Task: estimate the HISS result for orthorhombic SrGa$_2$Se$_2$Te$_2$ (Cccm, No. 66).
Answer: bulk modulus B$_0$ 30 GPa

Q: What does MACE-MPA-0 (machine-learned potential) give for tetragonal Zn$_4$Ag$_4$Ge (zinc silver germanide) (I4/mmm, No. 139)?
A: The bulk modulus B$_0$ is 73 GPa.

Task: estimate the HSE06 hybrid DFT result for tetragonal TaZnGaGe (tantalum zinc gallium germanide) (I$\bar{4}$m2, No. 119).
Answer: bulk modulus B$_0$ 140 GPa

Q: What does optB88-vdW give for cubic Ba$_2$SrSO$_6$ (Fm$\bar{3}$m, No. 225)?
A: The bulk modulus B$_0$ is 120 GPa.

Q: What does DFT (PBEsol) give for Ta10NbV (C2/m)?
A: The bulk modulus B$_0$ is 204 GPa.

Task: estimate the MACE-MPA-0 (machine-learned potential) result for tetragonal BeOsPb intermetallic (I4mm, No. 107).
Answer: bulk modulus B$_0$ 108 GPa

Q: What does HSE06 hybrid DFT give for VNb4N5 (P-6m2)?
A: The bulk modulus B$_0$ is 353 GPa.

Task: estimate the PET-OMat-S (machine-learned potential) result for tetragonal Hg$_2$SnPbP$_4$ (mercury tin lead phosphide) (I$\bar{4}$, No. 82).
Answer: bulk modulus B$_0$ 50 GPa

Q: What does PET-MAD-S 1.6 (machine-learned potential) give for tetragonal W$_4$MoAl intermetallic (P4/mmm, No. 123)?
A: The bulk modulus B$_0$ is 220 GPa.

Task: estimate the GFN1-xTB (tight binding) result for cubic ordered Sn$_{0.125}$Si$_{0.875}$C (F$\bar{4}$3m, No. 216).
Answer: bulk modulus B$_0$ 198 GPa

Q: What does PET-MAD-S 1.6+D3(BJ) (machine-learned potential) give for trigonal CsGeSb (P3m1, No. 156)?
A: The bulk modulus B$_0$ is 25 GPa.

Task: estimate the DFT (PBEsol) result for trigonal Rb$_2$InScS$_4$ (rubidium indium scandium sulfide) (P$\bar{3}$m1, No. 164).
Answer: bulk modulus B$_0$ 50 GPa

Task: estimate the WC result for tetragonal ZnTl$_2$SiP$_4$ (I$\bar{4}$2m, No. 121).
Answer: bulk modulus B$_0$ 66 GPa

Q: What does SevenNet-l3i5 (machine-learned potential) give for rhombohedral Sr$_2$IrGa intermetallic (R3m, No. 160)?
A: The bulk modulus B$_0$ is 14 GPa.

Task: estimate the rVV10 result for Sn2ZrSe6 (R-3).
Answer: bulk modulus B$_0$ 34 GPa

Q: What does r2SCAN meta-GGA give for GaY2Ag (Fm-3m)?
A: The bulk modulus B$_0$ is 73 GPa.

Q: What does MACE-MPA-0 (machine-learned potential) give for rhombohedral Rb$_3$MoO$_3$F$_3$ (R3, No. 146)?
A: The bulk modulus B$_0$ is 28 GPa.

Q: What does DFT-LDA give for Pb4Si3C (P3m1)?
A: The bulk modulus B$_0$ is 62 GPa.

Task: estimate the HISS result for Cu2Al2SeS3 (C2).
Answer: bulk modulus B$_0$ 80 GPa

Task: estimate the r²SCAN+rVV10 result for trigonal Sn$_3$S$_4$Te$_2$ (P$\bar{3}$m1, No. 164).
Answer: bulk modulus B$_0$ 31 GPa

Q: What does PET-OMat-S (machine-learned potential) give for rhombohedral TlCu$_2$InCl$_6$ (thallium copper indium chloride) (R$\bar{3}$, No. 148)?
A: The bulk modulus B$_0$ is 19 GPa.

Q: What does DFT (PBEsol) give for tetragonal Sr$_2$Sc$_2$O$_5$ (strontium scandium oxide) (P4/mmm, No. 123)?
A: The bulk modulus B$_0$ is 122 GPa.

Task: estimate the DFT (PBEsol) result for rhombohedral Cs$_3$Cu$_3$As$_2$ (cesium copper arsenide) (R$\bar{3}$m, No. 166).
Answer: bulk modulus B$_0$ 23 GPa

Q: What does DFT (PBEsol) give for orthorhombic Zr$_2$TaSi$_6$ (zirconium tantalum silicide) (C222, No. 21)?
A: The bulk modulus B$_0$ is 159 GPa.

Task: estimate the PET-OMAD-S (machine-learned potential) result for orthorhombic In$_4$AlAs$_2$Sb$_3$ (Imm2, No. 44).
Answer: bulk modulus B$_0$ 47 GPa

Task: estimate the MACE-MPA-0 (machine-learned potential) result for Hf4AuC2S (P-6m2).
Answer: bulk modulus B$_0$ 164 GPa

Task: estimate the SG4 result for tetragonal Mg$_2$SiGeAs$_4$ (I$\bar{4}$, No. 82).
Answer: bulk modulus B$_0$ 60 GPa

Task: estimate the PET-OMat-S (machine-learned potential) result for monoclinic GaAlNSb (Cc, No. 9).
Answer: bulk modulus B$_0$ 86 GPa

Q: What does DFT (PBEsol) give for MgZr4Ag (P4/mmm)?
A: The bulk modulus B$_0$ is 74 GPa.

Task: estimate the PET-OMAD-S+D3(BJ) (machine-learned potential) result for cubic NaAgSe (sodium silver selenide) (F$\bar{4}$3m, No. 216).
Answer: bulk modulus B$_0$ 52 GPa

Q: What does DFT (PBEsol) give for tetragonal CaMgPd$_6$ intermetallic (P4/mmm, No. 123)?
A: The bulk modulus B$_0$ is 133 GPa.

Task: estimate the DFT (PBEsol) result for tetragonal HfZrRu$_2$Sn$_2$ intermetallic (P$\bar{4}$m2, No. 115).
Answer: bulk modulus B$_0$ 142 GPa